Simulation summary

PBEsol gives the MnP-type PtSi(010) surface (film thickness 5.4 Å) a surface energy γ of 1.70 J/m^2.
r²SCAN predicts that the ordered CdSe0.5Te0.5(11-20) surface (space group P3m1) (film thickness 6.7 Å) has an electron affinity of 3.76 eV.
PW91 predicts that Ag2CuAl2 (space group Immm) has a N(E) within ~0.2 eV of EF of 0.294 states/eV per atom.
PBE+D3(BJ) gives a 2D sheet of HfSSe (space group P3m1) (N = 3 layers) an average nearest-neighbor distance ⟨dNN⟩ of 2.581 Å, a z_max − z_min of the atomic positions of 14.92 Å and an average layer-to-layer distance of 5.940 Å.
GFN1-xTB (tight binding) predicts that In6AlP5As2 (space group R3m) has a Hill-averaged shear modulus GH of 20.97 GPa, a Young's modulus (Voigt–Reuss–Hill average) of 56.66 GPa, an elastic stiffness constant C11 of 97.39 GPa, an elastic stiffness constant C12 of 52.56 GPa, an elastic stiffness constant C13 of 42.45 GPa and an elastic stiffness constant C33 of 100.6 GPa.
PET-OMat-S+D3(BJ) (machine-learned potential) gives ordered In0.5Ga0.5S0.5Se0.5 (space group R3m) (remark: without LO-TO splitting) a highest optical phonon frequency at Γ of 289 cm^-1.
BLYP gives Cd substituting for Ga (next to 1 As and 3 P) in InGa2PAs2 (space group P3m1) (1 in 8) (remark: doubtful: it includes the strain energy of another functional's geometry) an energy of substitution of 0.70 eV.
GFN1-xTB (tight binding) predicts that SiC (space group Imm2) has a N(E) within ~0.4 eV of EF of 0.212 states/eV per atom.
vdW-DF-cx predicts that a sheet of CdCl2 (space group R-3m) (4 layers) has an electron affinity of 4.15 eV.
r²SCAN predicts that the HfSe2(001) surface (space group P21/c) (film thickness 9.9 Å) has an E_vac − E_VBM of 5.54 eV.
PBE+D3(BJ) gives a 2D sheet of ordered W0.5Mo0.5S1.5Se0.5 (space group Cm) (1 layer thick) (remark: doubtful) a conduction-band effective mass of 0.48 mₑ.
When Ti (P63/mmc) is measured, the mean surface energy is 1.7 J/m². CHGNet 0.3.0 (machine-learned potential) gives the α-Ti(0001) surface (space group P63/mmc) (film thickness 20.4 Å) a surface energy γ of 0.62 J/m^2.